Calculated properties

hybrid DFT (HSE06) predicts that the P vacancy-F complex in the near-interface region of Al2O3 on In-terminated (001) InP (2.0 Å into InP from interface 1 (cation-terminated top (001) face of InP, in contact with Al2O3)) (remark: one site in one model; one charge is only metastable; includes a wider rearrangement of the stack; this method missed its lab check) has a Fermi level position above the InP VBM where the stable charge state changes between -1 and -2 of 1.76 eV.